DFT results

According to r2SCAN meta-GGA, Cl5NiRb2 (I4mm) has a Debye characteristic temperature from elastic data of 169.4 K. At the HSE06 hybrid DFT level, Cd3S2Se (R3m) shows a calculated lowest direct bandgap of 1.711 eV. According to HSE06+D3(BJ), C6H16Al2Cl4N2 (P-1) (1.5 GPa) (remark: doubtful: the cell isn't fully relaxed) has a calculated lowest direct bandgap of 7.309 eV and a reciprocal of the direction-averaged inverse hole effective mass of 2.444 mₑ. At the MACE-MPA-0 (machine-learned potential) level, V2CrB6 (P6/mmm) shows an elastic stiffness constant C44 of 223.0 GPa, a ν (Hill average) of 0.198, a longitudinal wave speed c_L in a polycrystal of 10.95 km/s, a polycrystalline transverse sound velocity of 6.720 km/s and a Debye characteristic temperature from elastic data of 1119 K. According to DFT (PBEsol), AuTa6V2 (Immm) has a bulk modulus K of 209 GPa. At the r²SCAN+D3(BJ) level, AlGa7Se5Te3 (P3m1) shows a lattice parameter along the a axis of 3.877 Å, a c lattice constant of 32.80 Å, a ρ of 5.027 g/cc, a mean NN distance of 2.487 Å, a smallest first-neighbour distance of tellurium of 2.608 Å and a longest Te–X distance (X = first-shell neighbor) of 2.612 Å. At the r2SCAN meta-GGA level, Al2As3In4P3 (P3m1) shows a strong-absorption edge at α = 10 × 10⁴ cm⁻¹ of 2.603 eV, a reflectance at 589 nm of 30.81 %, a refractive index at 589 nm of 3.485, an optical constant k at λ = 589 nm of 0.174, a refractive index at 193 nm of 1.324 and an optical constant k at λ = 193 nm of 2.582. According to PET-OMat-S (machine-learned potential), Al5IrPdSr (Imm2) has a bulk modulus K of 75 GPa. According to DFT (PBEsol), Al2Ru (I4/mmm) (uniaxial strain ε = -1% along [110]) has an atomic volume of 13.6 Å³/atom. At the DFT (PBEsol) level, Ba2S6SnTe (Pmn21) shows an atomic volume of 25.6 Å³/atom. According to SevenNet-l3i5 (machine-learned potential), GeO6SnZn2 (R3) (remark: without LO-TO splitting) has a highest phonon wavenumber at q = 0 (without LO–TO splitting) of 657 cm^-1. At the r²SCAN+D3(BJ)-ATM+SOC level, InPt3 (I4/mmm) shows an average DOS within approximately ±0.2 eV of the Fermi level of 0.774 states/eV per atom and an avg. Fermi velocity v_F of 3.279 10⁵ m/s.